Simulation summary

Formula & Case & Method & Remark & min E$_{seg}$ vs. substitutional solute in bulk Mo (E$_{seg}$ < 0: segregation favored) [eV] \\
\hline
In at the Σ11 (113)[1-10] symmetric tilt grain boundary in bcc Mo & one solute atom per 0.99 nm² & DFT-PBEsol & the same calculation in r2SCAN missed its lab check & -1.48 \\